Computed values

## HF-mediated Si–N bond cleavage in the SiF3-NHSi(NH2)3 cluster model of SiN_x in water, associative pathway, 3 additional explicit waters, etchant concentration 1 mol/L
PBE0-D3(BJ)/SMD//B3LYP-D4 results
remark: this method missed its lab check; the change with temperature is unreliable; another path, with a much lower barrier, may be taken instead; ωB97M-V's Si-N barriers are far below those from measured etch rates
per-bond log10 TST rate (rate in s⁻¹) for 1 M etchant at T = 80 °C: 6.0

## the reaction ZrCp2Cl* → ZrCpCl* + (Cp)* on Al-terminated D023-ZrAl3(110)
harmonic transition-state theory on RPBE//rev-vdW-DF2 results
remark: the barrier may be far too high, as the path may not begin at the reactant's lowest pose
log10 k_f(200 °C) in s⁻¹: 3.1
log10 k_f(300 °C) in s⁻¹: 4.9
log10 k_f(400 °C) in s⁻¹: 6.1
log₁₀(k_−1/s⁻¹), reverse step, per site with θ = 1 for each reacting adsorbate, T = 300 °C: 2.1